First-principles data

| crystal | space group | case | functional | remark | me* [m₀] | expt. |
|---|---|---|---|---|---|---|
| rutile SnO2 | P42/mnm, tetragonal | at 15 gigapascals | GLLB-SC | - | 0.27 | SnO2 (P42/mnm) at ambient pressure: electron mass = 0.3 m_e (density-of-states) |
| FrCs3Br4 | Cmmm, orthorhombic | - | r2SCAN+D3(BJ)+SOC | - | 0.37 | - |
| Ca2AlNO2 | Cmc21, orthorhombic | - | r2SCAN+D3(BJ) | - | 0.38 | - |
| Rb5AgO2Te | P4/mmm, tetragonal | - | AM05 | - | 0.47 | - |
| Rb3VO4 | P-43m, cubic | - | PBEsol | - | 0.82 | - |
| LiCuInAlTe3S | P1, triclinic | - | r²SCAN | - | 0.22 | - |
| Mg2SrO3 | P-3m1 | - | mBEEF | - | 0.75 | - |
| GaAlS2 | Pnma | - | TASK | - | 0.59 | - |
| Cd2Zn2S3Se | Pmm2, orthorhombic | - | mBJ | - | 0.24 | - |
| CaSeO4 | I41/amd, tetragonal | - | r²SCAN | - | 0.54 | - |
| SrSnF6 | R-3m, rhombohedral | - | TASK | - | 0.79 | - |
| Ca2CdZnSe4 | R3m, rhombohedral | - | PBEsol | - | 0.14 | - |
| Rb2LaAgI6 | P-3m1, trigonal | - | optB88-vdW | - | 0.71 | - |
| ordered Ge0.2Si0.8C | I-4m2, tetragonal | - | mBJ | doubtful | 0.32 | - |
| Y4Te3Se4 | C2/m, monoclinic | - | TM | doubtful | 0.52 | - |
| ZrSnPtS6 | P3m1 | - | GLLB-SC | - | 0.60 | - |
| CsKS | R-3m, rhombohedral | - | PBEsol+D3(BJ) | - | 0.35 | - |
| Ba2AuP | R-3m, rhombohedral | - | PBEsol | - | 0.25 | - |
| RbAg2AuS2 | C2/m | - | MVS | - | 0.47 | - |
| HgCd4Se5 | R3m | - | AM05 | doubtful: the gap is so narrow that the bands may be inverted | 0.03 | - |
| Ca2SnP2 | Cmc21, orthorhombic | - | PBEsol | - | 2.74 | - |
| AgHgAlTe3 | Cm, monoclinic | - | r2SCAN+rVV10 | - | 0.08 | - |
| Sr2RuGaO6 | Fm-3m | - | HSE12s | not the ground state | 1.19 | - |
| MgCdZn2O4 | P-42m, tetragonal | - | r²SCAN | - | 0.22 | - |